compound	space group	case	method	calculated widest gap near the Fermi level [eV]	calculated gap between filled and empty levels [eV]
orthorhombic hafnium titanium oxide Hf3TiO8	Fmm2, No. 42	La dopant on a Hf site (La_Hf) (4-fold site), substitution level 1/6	r2SCAN	3.587	0.000